Simulation summary

- indium gallium oxide (amorphous, 1 In per 1 Ga), In atom (bonded to 6 O; 2.66 Å from the defect) at an O vacancy (charge +2; the missing O was bonded to 1 In and 3 Ga; nearest metals Ga at 2.2 Å, Ga at 2.3 Å, Ga at 2.3 Å, In at 2.7 Å and Ga at 3.0 Å): DFT (r2SCAN) (remark: not checked against measurements; a learned potential made the glass; without the cell's charged background, about 0.2 eV higher per unit of positive charge; with the core hole its sign may differ) initial-state contribution to the In 1s binding energy shift from the average over In atoms in the defect-free film 0.52 eV, In 1s binding energy shift in the initial-state approximation, relative to the same atom without the defect 0.35 eV
- Pt diffusion along the Si-terminated 3C-SiC(111)/Cu(111) coincidence interface, surface cell ratio 13:9, misorientation 13.9°, ε1 = -1.4% and ε2 = -1.4% in SiC: RPBE (remark: the same calculation in r2SCAN missed its lab check; an idealized interface) energy of Pt in the substitutional position above its ground-state configuration there 0.00 eV, energy of substitutional Pt paired with an Cu-site vacancy, relative to the lowest-energy Pt state there 0.91 eV
- Zn2SnO4 (P4122) with Hf on 12.5% of the Zn sites (3.1×10²¹ cm⁻³), periodic array of neutral dopants, site beside 6 O, at the undoped r2SCAN lattice, site symmetry 1, no spin-orbit coupling: LAK on r2SCAN geometries (remark: not checked against measurements; another form is close in energy, and other methods may prefer it) average energy of the resonant Hf d level in the conduction band (VBM = 0) 5.77 eV, lower edge of the Hf d level in the conduction band relative to the VBM 4.76 eV, upper edge of the Hf d level in the conduction band relative to the VBM 6.85 eV, occupancy of the Hf d level in the conduction band 0.0 %, Hf site-projected character of the CB-resonant Hf d state 46 %
- one Ga atom on free-standing monolayer 1H-MoTe2 with two Te vacancies, one in each face and as close as they can be, at its deepest site: r2SCAN+rVV10 (remark: at its deepest site the atom has taken the place of one Mo, which it pushed off) magnitude of z relative to the sheet midplane 0.00 Å, QTAIM charge of Ga 0.10 e, μ_Ga (Hirshfeld) 0.12 μB, M_tot 1 μB, nearest-neighbor Ga–Mo distance 2.60 Å